[DFT (r2SCAN)] Cs2AgF3 in C2/c: calculated E_g^dir = 3.10 eV
[DFT (r2SCAN)] Bi7ScTi6O24 in P1: number of electrons in occupied 3d states per Ti atom = 2.0, occupied Ti 3d band center relative to the valence band maximum = -3.42 eV, number of electrons in occupied 2p states per O atom = 4.9, occupied O 2p band center relative to the valence band maximum = -2.74 eV